CuAg2C3N3SeS2 (space group Cm) by r²SCAN+D4 (remark: doubtful: it includes the strain energy of another functional's geometry) -> mixing enthalpy with respect to Cm CuAg2C3N3S3 and Cm CuAg2C3N3Se3 -0.867 meV atom⁻¹
Rh2Co3Ni (space group C2/m), +2% uniaxial strain along [001] by r²SCAN -> lattice constant a 8.412 angstrom, unit-cell edge length b 2.589 angstrom, lattice parameter c 7.360 angstrom, density ρ 10.10 g/cm³, mean distance to the closest neighbouring atom 2.525 angstrom, distance from rhodium to the closest atom in its first coordination shell 2.531 angstrom
Ni3PdTl8 (space group Pm-3m) by PBEsol -> bulk modulus 69 GPa
Hf2Mn3Fe (space group R-3m), -1% uniaxial strain along [0001] by PBEsol -> minimum optical phonon frequency ω_min at the Γ point (imaginary modes negative) 139.9 cm^-1
Ga2N (space group R-3m) by HSE06 -> theoretical electronic band gap 0.00 eV
KLuO2 (space group P6_3/mmc), +2.25% shear deformation between [1-100] and [11-20] by r²SCAN -> strain energy 1.909 meV atom⁻¹, shear stress 1.788 GPa
Sr4NBiO (space group I4mm) by r²SCAN -> formation energy -1.29 eV/atom
VWSb4 (space group Cm) by PBEsol -> formation energy 0.02 eV/atom
Sr2PdZnN (space group P4/mmm) by PBEsol (remark: without LO-TO splitting) -> highest optical phonon frequency at Γ 663 cm^-1
Li2SnO3 (lithium stannate) (space group Cmmm) by optB86b-vdW (remark: without LO-TO splitting) -> highest optical phonon frequency at Γ 609 cm^-1
AgPdO2 (space group Pmmm) by PBEsol -> bulk modulus 140 GPa
MgGa2S3Te (space group P1) by PBEsol+D3(BJ) -> electron effective mass m* 0.23 m_0
HfTi5Mo2Ga4 (space group C2/m) by r²SCAN -> DOS within ~0.4 eV of EF 0.523 states/eV per atom
HfWSn (space group I4/mmm) by N12 -> formation energy -0.14 eV/atom
AlBN2 (space group R3m) by PBEsol (remark: doubtful) -> lattice thermal conductivity in the c direction at room temperature 39.91 W m-1 K-1
CuAuZnGeSe4 (space group I-4), keeping the CuAuZnGeS4 lattice by r²SCAN -> minimum optical phonon frequency ω_min at the Γ point (imaginary modes negative) -36.08 cm^-1
Ba2SnPbO6 (space group R3) by PBEsol -> arithmetic mean of the Voigt and Reuss shear moduli 32.32 GPa, VRH-averaged elastic modulus E 87.00 GPa, Γ-point frequency of the computational cell's topmost phonon branch 565.0 cm^-1, mixing enthalpy with respect to R-3 BaSnO3 and R-3 BaPbO3 1.397 meV atom⁻¹, Poisson's ratio (Hill) 0.346, vL (polycrystal) 4.439 km s⁻¹
wurtzite ZnS (space group P63mc), +2% biaxial strain in the (10-10) plane, other dimensions held by vdW-DF2 -> strain energy 6.848 meV atom⁻¹, direction-averaged in-plane stress σip (positive for tension) 2.562 GPa
La4S2TeSeH4 (space group C2/m), (010) biaxial strain, ε = -0.75% by r²SCAN -> strain energy 1.088 meV atom⁻¹, direction-averaged in-plane stress σip (positive for tension) -1.190 GPa
Hf4N3O (space group Cmmm) by MACE-MPA-0 (machine-learned potential) -> arithmetic mean of the Voigt and Reuss shear moduli 97.20 GPa, VRH-averaged elastic modulus E 258.8 GPa, Poisson's ratio (Hill) 0.331, vL (polycrystal) 5.317 km s⁻¹, isotropic aggregate VS 2.671 km s⁻¹, Debye temperature from elastic constants 392.2 K
enargite-type copper thiophosphate, (001) biaxial strain, ε = +1.6% by PBEsol -> theoretical direct band gap 0.924 eV
ordered Ga0.2Al0.8As (space group Imm2) by DD-r²SCANH -> theoretical electronic band gap 2.28 eV
BaZnSn (space group C2/m) by HSE06 -> theoretical electronic band gap 0.00 eV
ZrNbAlC (space group P-3m1) by PBEsol -> minimum optical phonon frequency ω_min at the Γ point (imaginary modes negative) 75.69 cm^-1, phonon-limited in-plane resistivity ρab at room temperature 29.48 micro-ohm cm, c-axis ρe-ph at room temperature 51.79 micro-ohm cm, electronic mean free path at room temperature 8.661 nm